Calculated properties

- manganese hafnium oxide MnHfO3 (space group R3c): PBEsol (remark: not the ground state) V/N 12 Å3/atom
- AlAsBiP (space group P3m1): PBE V/N 28 Å3/atom
- BiNaSeTe (space group P3m1), P3m1 order with 17% unlike pairs: MACE-MPA-0 (machine-learned potential) V/N 38 Å3/atom
- Au-Ag compound Au3Ag5 (space group Pm), -2% uniaxial strain along [100]: PBEsol V/N 17 Å3/atom
- HfTiNb2N4 (space group Pmm2), -0.75% biaxial strain in the (001) plane: PET-MAD-S 1.6 (machine-learned potential) V/N 11 Å3/atom
- GeSi3TaV3 (space group Pmm2): PBEsol V/N 14 Å3/atom
- CoNi7Si4 (space group P-3m1), at 5 GPa: PBE V/N 11 Å3/atom
- lanthanum gallium indium oxide La2GaInO6 (space group R-3): MACE-MPA-0 (machine-learned potential) V/N 13 Å3/atom
- scandium aluminum nitride ScAl2N3 (space group P3m1): PBEsol V/N 12 Å3/atom
- C5Ge3Si7Sn (space group Pm), +1.5% biaxial strain in the (010) plane: PBEsol V/N 14 Å3/atom
- AsBGaP (space group P3m1): r2SCAN V/N 17 Å3/atom
- Se6SiW6Zn (space group P-6), +2.25% uniaxial strain along [0001]: PBE V/N 20 Å3/atom